Computed values

compound; system; method; result
solid Fe(C14H16) (C14H16 has SMILES CC(CCc1ccc[cH-]1)c1ccc[cH-]1); 4 formula units per primitive cell of the P21/c molecular crystal; rev-vdW-DF2; "mean Fe-C bond length 2.029 Å; shortest intermolecular C-H contact 2.55 Å; shortest intermolecular H-H contact 2.22 Å; shortest intermolecular C-C contact 3.59 Å; shortest intermolecular Fe-C contact 4.21 Å"
solid Fe(C4H6O2)(CO)4 (C4H6O2 has SMILES C=CC(=O)OC); 4 formula units per primitive cell of the P21/c molecular crystal; rev-vdW-DF2; "mean Fe-C bond length 1.897 Å; shortest intermolecular O-H contact 2.35 Å; shortest intermolecular O-C contact 3.12 Å; shortest intermolecular C-C contact 3.41 Å; shortest intermolecular Fe-O contact 3.81 Å"